DFT results

formula; method; remark; migration energy of the Si–vacancy pair on Mo sites along [001] [eV]; migration energy of the Si–vacancy pair on Mo sites along [1-20] [eV]; E_m^[001] (Si interstitial/interstitialcy) [eV]
Si diffusion along the Σ5 (210)[001] symmetric tilt grain boundary in bcc Mo; DFT (r2SCAN); this method missed its lab check; 1.66; 2.77; 1.52